Crystal	Case	Theory	Remark	O-O bond length [Å]	Highest harmonic wavenumber of the defect's atoms, with the host held [cm-1]	Mean Bader charge of that O [e]
O interstitial in amorphous Ga2O3	charge 0, as a peroxide ion, with O bonded to Ga at 1.95 Å, Ga at 2.01 Å, and O bonded to Ga at 2.02 Å, Ga at 2.13 Å	DFT-r2SCAN	a learned potential made the glass	1.478	873	-0.71
interstitially incorporated O2 molecule in amorphous InGaZnO4 prepared by melt quenching at 3 K/ps	charge -2, as a peroxide ion, with O bonded to Zn at 2.01 Å, Ga at 2.02 Å, and O bonded to In at 2.18 Å, In at 2.22 Å	DFT-r2SCAN	a learned potential made the glass	1.460	900	-0.70
interstitial O in amorphous In-Ga-Zn-O with an In:Ga:Zn atomic ratio of 3:1:1	charge 0, as a peroxide ion, with O bonded to In at 2.19 Å, In at 2.25 Å, and O bonded to Zn at 2.05 Å, In at 2.23 Å	DFT-r2SCAN	a learned potential made the glass	1.491	872	-0.72
interstitial O2 in amorphous Ga-Zn-O (Ga:Zn = 2:1)	charge -1, as a superoxide ion, with O bonded to Zn at 2.05 Å, and O bonded to Ga at 2.09 Å	DFT-r2SCAN	a learned potential made the glass	1.329	1176	-0.40
an interstitial O2 molecule in amorphous In-Ga-Zn oxide (In:Ga:Zn = 2:1:3)	charge -1, as a superoxide ion, with O bonded to Zn at 2.14 Å, Zn at 2.15 Å, and O bonded to Zn at 2.05 Å, Zn at 2.12 Å	DFT-r2SCAN	a learned potential made the glass	1.325	1164	-0.41
interstitial oxygen in amorphous indium gallium oxide (In:Ga = 2:1)	charge 0, as a peroxide ion, with O bonded to Ga at 1.88 Å, In at 2.39 Å, and O bonded to Ga at 1.90 Å, In at 2.23 Å	DFT-r2SCAN	a learned potential made the glass	1.488	884	-0.72
an interstitial O2 molecule in amorphous Ga-Zn oxide (Ga:Zn = 1:1)	charge 0, as a triplet O2 molecule, with O bonded to Zn at 2.46 Å, and O bonded to no metal	DFT-r2SCAN	a learned potential made the glass	1.207	1567	-0.04
interstitial O2 in a-InGaZnO with In:Ga:Zn = 4:2:3	charge -2, as a peroxide ion, with O bonded to Ga at 2.12 Å, In at 2.23 Å, and O bonded to In at 2.13 Å, In at 2.22 Å	DFT-r2SCAN	a learned potential made the glass	1.488	852	-0.72